{"compound": "ScIrS3", "space_group": "R-3", "system": "Sc-site Mg", "method": "a hydrogen-like model (on r2SCAN's band mass)", "remark": "a hydrogen-like estimate", "acceptor level position above Ev [eV]": 0.03, "deepest defect level measured from the nearest band edge [eV]": 0.03}
{"compound": "Rb2CuSbSe4", "space_group": "I-4", "method": "HSE06", "formation enthalpy [eV/atom]": -0.73}
{"compound": "SrRu2O6", "space_group": "P-31m", "method": "r2SCAN", "elongation of the equilibrium crystal shape": 1, "flatness of the equilibrium crystal shape": 1.23, "weighted surface energy of the Wulff shape [J m-2]": 0.90, "E_form (5 nm NP) [eV/atom]": -1.566}
{"compound": "2H-MoS2", "space_group": "P63/mmc", "method": "r2SCAN+D4", "compression modulus [GPa]": 55, "lab value": "bulk modulus 53.4 GPa"}
{"compound": "Ba5SrMg2Si4O16", "space_group": "C2/m", "method": "r2SCAN", "density [g cm⁻³]": 5.04, "decomposition energy (negative if stable) [meV per atom]": 35, "cohesive energy [eV/atom]": 6.03}
{"compound": "Sr2PtGe", "space_group": "Amm2", "method": "r2SCAN+rVV10", "G-modulus [GPa]": 17, "Young's modulus E [GPa]": 46}
{"compound": "(NH4)8IrO4(IO4)7", "space_group": "P-4", "method": "HSE06+D3", "theoretical band gap Eg [eV]": 2.38}
{"compound": "Na10TaGaP6", "space_group": "Cm", "method": "r2SCAN", "density [g cm⁻³]": 2.65, "decomposition energy (negative if stable) [meV per atom]": 52, "cohesive energy [eV/atom]": 2.88}
{"compound": "(100) MgZnGaS3Cl surface", "space_group": "P21/c", "method": "r2SCAN", "surface energy per unit area [J m-2]": 0.03}
{"compound": "LiAuO2", "space_group": "P42/mmc", "method": "derived from HSE06, and from the study of doping limits (r2SCAN, against HSE06's band edges)", "energy difference between the n-type and p-type doping limits [eV]": 2.57}
{"compound": "Li2Zn5As4", "space_group": "P-42m", "method": "r2SCAN", "density [g cm⁻³]": 5.25, "decomposition energy (negative if stable) [meV per atom]": 27, "cohesive energy [eV/atom]": 2.41, "DOS at the Fermi level [per eV per atom]": 0.04}
{"compound": "Mg3ZnTeSe3", "space_group": "P3m1", "method": "r2SCAN+rVV10", "formation enthalpy [eV/atom]": -1.21}
{"compound": "Sr16PaRuTa6O24N8", "space_group": "P1", "method": "r2SCAN", "density [g cm⁻³]": 6.56, "decomposition energy (negative if stable) [meV per atom]": 94, "cohesive energy [eV/atom]": 6.15}
{"compound": "Al3VO6", "space_group": "R3", "method": "HSE06", "Heyd–Scuseria–Ernzerhof (HSE06) bulk modulus B [GPa]": 249, "HSE06 shear modulus G [GPa]": 129, "Young's modulus calculated with HSE06 [GPa]": 330}
{"compound": "AgTiF7", "space_group": "P2/c", "method": "r2SCAN+rVV10", "magnetic moment per atom [μ_B/atom]": 0.00}
{"compound": "Nb2Si", "space_group": "P6222", "method": "r2SCAN", "mean energy for a set of vacant lattice sites [eV]": 2.84}
{"compound": "Ba2In2O5", "space_group": "Ama2", "method": "r2SCAN+U", "magnetic moment per atom [μ_B/atom]": 0.00}
{"compound": "(021) Pt2RhSi surface", "space_group": "Cmcm", "method": "r2SCAN", "surface energy per unit area [J m-2]": 1.87}
{"compound": "LiSc2Te4", "space_group": "R-3m", "method": "RPBE", "remark": "on (0001)", "potential of zero charge (RPBE) [V]": 0.99, "electrochemical double layer capacitance per unit area at the RPBE level [μF/cm²]": 13.1}
{"compound": "In2TeSe4", "space_group": "I4/m", "system": "neutral Te vacancy, Te-rich", "method": "r2SCAN+rVV10", "formation enthalpy [eV]": 1.80}
{"compound": "Sc6B8NF", "space_group": "P3m1", "method": "r2SCAN", "density [g cm⁻³]": 3.73, "cohesive energy [eV/atom]": 6.24, "DOS at the Fermi level [per eV per atom]": 0.261}
{"compound": "CsLiUSe3", "space_group": "Cmcm", "method": "r2SCAN+rVV10", "max. atomic moment [μB]": 1.99, "μ0M [T]": 0.00, "energy by which FM order is favored over the best competing order [meV per magnetic atom]": -19}
{"compound": "Zr3Se", "space_group": "P42/n", "system": "(110) surface", "method": "RPBE", "CO adsorption energy (RPBE) [eV]": -1.96}
{"compound": "NaAlGeTe4", "space_group": "I-4", "method": "r2SCAN+rVV10", "magnetic moment per atom [μ_B/atom]": 0.00}
{"compound": "ThTeSe", "space_group": "Pnma", "method": "r2SCAN+rVV10", "compression modulus [GPa]": 83}
{"compound": "HfTi3N4", "space_group": "P63/mmc", "method": "r2SCAN", "magnetic moment per atom [μ_B/atom]": 0.00}
{"compound": "Ti13Ta4O4N15", "space_group": "P-3m1", "method": "r2SCAN", "magnetic moment per atom [μ_B/atom]": 0.00}
{"compound": "CsHf4O7N", "space_group": "Cm", "method": "r2SCAN", "G-modulus [GPa]": 54, "Young's modulus E [GPa]": 144}
{"compound": "ScTiN", "space_group": "C2/m", "method": "r2SCAN", "magnetic moment per atom [μ_B/atom]": 0.00}
{"compound": "(011) Hf2ZrAlN surface", "space_group": "Cmcm", "method": "r2SCAN", "work function φ [eV]": 3.73}
{"compound": "Li2WO4·H2O", "space_group": "Cc", "method": "HSE06", "theoretical band gap Eg [eV]": 6.74}
{"compound": "Au2Ge3Si2", "space_group": "Pmma", "method": "r2SCAN", "theoretical band gap Eg [eV]": 0.00}